Cd<sub>Ga</sub> (site 3 of 6) in AlGa<sub>6</sub>P<sub>3</sub>As<sub>4</sub> [Cm, #8] (sublattice concentration 1/18) was studied in r2SCAN, where its lattice parameter a equals 6.843 Å, its lattice parameter b equals 3.952 Å, its lattice parameter c equals 22.74 Å, its doped-site bond distance d<sub>avg</sub>, averaged over the 4 nearest neighbours equals 2.571 Å and its change in average atomic volume equals 0.918 %.
Within r2SCAN, Cr<sub>Fe</sub> (next to 2 Co, 4 Fe, 2 Ni and 4 Pt) in Ni<sub>3</sub>Pt<sub>4</sub>Co<sub>3</sub>Fe<sub>6</sub> [Cmmm, #65] (sublattice concentration 1/12) is found to have a lattice parameter a of 7.305 Å, a lattice parameter b of 7.405 Å, a lattice parameter c of 7.455 Å, a doped-site bond distance d<sub>avg</sub>, averaged over the 12 nearest neighbours of 2.675 Å and a change in average atomic volume of 0.494 %.